Computed values

crystal  symmetry  system  measured  method  remark  result
Ba₂MnHgS₄  P4/mmm, #123  spins alternating (110) planes  -  DFT-PBE  -  cell volume per atom 30.4 Å3/atom
Cs2CuSbF6  P4/mmm  at 2.5 GPa  -  DFT-PBE  -  theoretical band gap 0.00 eV
TiCoNiSi₂  I4̄m2, #119  -  -  PET-OMat-S (machine-learned potential)  -  modulus of rigidity (Hill average) 66.81 GPa; Hill Young's modulus E_H 177.0 GPa; elastic stiffness constant C11 216.4 GPa; elastic stiffness constant C12 138.0 GPa; elastic stiffness constant C13 129.5 GPa; elastic stiffness constant C33 296.4 GPa
AgNiSn₂  P3̄m1, #164  -  -  DFT-PBE  -  ρλ figure of merit for basal-plane transport 9.448 10⁻¹⁶ Ω m²; (ρλ)_c 16.04 10⁻¹⁶ Ω m²
Mn₆PbGaC₂  P4/mmm, #123  -  -  revPBE  -  theoretical band gap 0.00 eV
RbFeF3  Pm-3m  -  ordered moment 4.6 μB (for Fe)  LDA+U  not the ground state  maximum local spin moment 3.683 μ_B
GaSe  -  free-standing 2D crystal  -  DFT-PBEsol  -  in-plane ⟨Y_2D⟩ 71.19 N/m
In₃AlGa₂N₆  P31m, #157  -  -  vdW-DF-cx  -  theoretical smallest valence-to-conduction band gap at the same k-point 0.661 eV